First-principles data

When a surface Zr atom (bonded to 6 O, and to N of the adsorbate; 1.7 Å below the adsorbate-free surface's top heavy atom) beside the adsorbed product of the step OH* + aniline → NHPh* + H2O on hydroxylated monoclinic ZrO₂(1̄11) surface (4.5 bridging OH/nm²) (adsorbed at a surface density of 0.75 × 10¹⁴ per cm²) is calculated with PBEsol ΔSCF on r2SCAN+rVV10 geometries (remark: its lab check passed, but had no case like this; its calibration, in a metal, may not carry over; the product may have lower forms; less sure for a transition metal in a compound), the binding energy E_b of the zirconium 3d5/2 level with respect to the vacuum level of the surface without adsorbates (calibrated to one measured line) is 185.46 eV.